single Cu adatom on Cu(111) with 25% of the surface-layer atoms replaced by Co; r2SCAN+rVV10 (remark: not checked against measurements; the added element's arrangement is assumed); hopping barrier along the easiest diffusion direction 0.006 eV
a-HfO2 with a surface OH coverage of 6.7 per nm², reaction Hf(NMe2)4 → HfC8H24N4(H)* (in which the surface's O-H bond parts, with what it took from the surface in brackets; Hf(NMe2)4 = tetrakis(dimethylamido)hafnium) at a full inhibitor layer of trimethoxy(propyl)silane (bound by Si(nPr)(OMe)3 + H* → SiC5H13O2* + CH4O; 2.5 per nm²), less one molecule per cell,, 1.19 nm² cell; r2SCAN+rVV10 (remark: one patch of a glass that a learned potential made); partial charge of the reacting O atom at the transition state from Bader analysis -1.32 e; partial charge of the reacting H atom at the transition state from Bader analysis 0.59 e; partial charge of the reacting N atom at the transition state from Bader analysis -1.23 e
gas-phase reaction Hf(OiPr)4 + HF → HfF(OiPr)3 + iPrOH; r2SCAN-D4//PBE0-D3(BJ) (remark: not checked against measurements; the saddle lies below the separated products; the reactants first form a complex; the barrier from the reactants' complex may be much higher); ΔH^‡ at 298 K for one step, referenced to isolated reactants -53.8 kJ/mol
gas-phase reaction Rh(Me-amd)(CO) + NH3 → RhH(Me-amd)(NH2)(CO), Me-amd: N,N'-dimethylacetamidinate; transition-state theory with Eckart tunneling on ωB97M-V//ωB97X-D3(BJ) (remark: this method missed its lab check on rates; may be far slower at low pressure; the pair may be trapped as a complex); log10 of the per-collision reaction probability at 100 °C in the high-pressure limit -6.4; log10 of the per-collision reaction probability at 200 °C in the high-pressure limit -6.1; log10 of the per-collision reaction probability at 300 °C in the high-pressure limit -5.8; log10 of the per-collision reaction probability at 400 °C in the high-pressure limit -5.6
CH2NH* dissociation into CH2* and NH* on the Al-terminated θ-CuAl2(001) surface; r2SCAN+rVV10//rev-vdW-DF2 (remark: the same calculation in rev-vdW-DF2 missed its lab check); activation energy (E_a) relative to the adsorbed reactant state 1.59 eV; TS energy vs. gas-phase reactant -1.26 eV
amorphous Ga-Zn oxide (Ga:Zn = 1:5), O atom (bonded to 1 Ga and 2 Zn; 2.87 Å from the defect) at an O vacancy holding one H (charge -1; as H on metal; the missing O was bonded to 1 Ga and 3 Zn; nearest metals Zn at 1.4 Å, Zn at 1.9 Å, Zn at 2.0 Å, Ga at 2.3 Å and Zn at 3.3 Å); r²SCAN (remark: such values missed their lab check; a learned potential made the glass; it may ionize in a larger cell; metals trap two of the electrons, and in HSE06 such forms are almost never as stable as charge +1; the sign means little, as η is near 1); C_Q(¹⁷O) 4.48 MHz; quadrupolar asymmetry 0.93
polar o-ZrO2 co-doped on the cation sublattice with La (6.25%) and Ta (6.25%), (001) film at +2% biaxial strain, one quasi-random Zr28La2Ta2O64 cell, single domain, axis 1 the long one and 3 along the polarization as counted from fluorite; r²SCAN (remark: not checked against measurements); piezoelectric stress constant e33 -2.76 C m⁻²; piezoelectric stress constant e31 -4.84 C m⁻²; piezoelectric stress constant e32 -2.87 C m⁻²; piezoelectric stress constant e15 -0.79 C m⁻²; piezoelectric stress constant e24 0.43 C m⁻²
P_Al defect 4.1 Å beneath the Al/Co-terminated (110) surface of CoAl; rev-vdW-DF2; height of P relative to the top atomic plane of the clean surface -4.14 angstrom; off-site relaxation distance of phosphorus 0.01 angstrom; distance from the phosphorus atom to its nearest cobalt neighbor 2.30 angstrom; Bader charge of the phosphorus atom -0.44 e; maximum host-atom displacement Δr_max 0.14 angstrom
interstitial C in a stack of amorphous Al2O3 between Mo(110) electrodes, 1.3 Å from the electrode's outer plane at interface 1, 8.9×10¹³ per cm²; r²SCAN (remark: one site in one model); Bader electron transfer from the defect to the electrode -1.03; length of the shortest bond formed by the C atom, with Al 2.03 angstrom; Bader partial charge of C -2.03 e
Σ25 (430)[001] symmetric tilt grain boundary in rock-salt MgO; GGA-PBEsol (remark: from thin grains and few k-points, so it can be tenths of an eV off; the two grains' band edges are offset, which narrows the gap; may depend on the cell's size); highest occupied level vs. bulk VBM 0.67 eV; lowest unoccupied level relative to the bulk conduction band minimum -0.45 eV
a-InGaZnO4 model prepared by cooling at 270 K/ps, Zn atom (neighbours O at 1.89, 1.91, 1.93 and 2.08 Å; nearest metal Ga at 2.78 Å; 4.06 Å from the defect) at an O vacancy (charge +1; the missing O was bonded to 2 In and 1 Ga; nearest metals Ga at 1.8 Å, In at 2.0 Å, In at 2.5 Å, Ga at 3.5 Å and In at 3.5 Å); r²SCAN (remark: a learned potential made the glass; this form is never the stable one in HSE06); spin-up minus spin-down s-electron count in the atomic PAW sphere 0.002 electrons; n_p↑ − n_p↓ within the atomic PAW sphere 0.003 electrons; d contribution to the atomic spin moment inside the PAW sphere 0.002 electrons
CoSi2 (cobalt silicide) (Fm-3m), fluorite-type structure, in hydrostatic tension; r²SCAN; dilatation (V − V_0)/V_0 at mean linear strain ε_m = 12% 40.5 %; dilatation (V − V_0)/V_0 at mean linear strain ε_m = 14% 48.2 %; dilatation (V − V_0)/V_0 at mean linear strain ε_m = 16% 56.1 %; dilatation (V − V_0)/V_0 at mean linear strain ε_m = 18% 64.3 %